Task: estimate the r2SCAN meta-GGA result for monoclinic ordered In<sub>0.6</sub>Al<sub>0.2</sub>Ga<sub>0.2</sub>Sb in Cm, no. 8.
Answer: average nearest-neighbor distance around Ga (CN = 4) 2.681 Å and average nearest-neighbor distance around Al (CN = 4) 2.690 Å

Task: estimate the HSE06 hybrid DFT result for orthorhombic ordered Al<sub>0.5</sub>Ga<sub>0.5</sub>P<sub>0.5</sub>Sb<sub>0.5</sub> in Pmc2<sub>1</sub>, no. 26.
Answer: average nearest-neighbor distance around Ga (CN = 4) 2.536 Å

Task: estimate the HSE06+D3 result for monoclinic ordered Al<sub>0.5</sub>Ga<sub>0.5</sub>Se<sub>0.5</sub>S<sub>0.5</sub> in Pm, no. 6.
Answer: average nearest-neighbor distance around Ga (CN = 4) 2.444 Å and average nearest-neighbor distance around Al (CN = 4) 2.388 Å

Q: What does r2SCAN+D3(BJ) give for triclinic ordered In<sub>0.75</sub>Ga<sub>0.25</sub>BiS in P1, no. 1?
A: The average nearest-neighbor distance around Ga (CN = 4) is 2.464 Å.

Task: estimate the r2SCAN meta-GGA result for monoclinic ordered Al<sub>1.5</sub>Ga<sub>0.5</sub>Se<sub>3</sub> in Cm, no. 8.
Answer: average nearest-neighbor distance around Ga (CN = 4) 2.432 Å and average nearest-neighbor distance around Al (CN = 4) 2.412 Å

Q: What does r2SCAN meta-GGA give for In2Al3GaP4Sb2 in Cm?
A: The average nearest-neighbor distance around Ga (CN = 4) is 2.504 Å and the average nearest-neighbor distance around Al (CN = 4) is 2.489 Å.

Q: What does GGA-PBEsol give for monoclinic barium gallate in C2, no. 5?
A: The average nearest-neighbor distance around Ga (CN = 4) is 1.847 Å.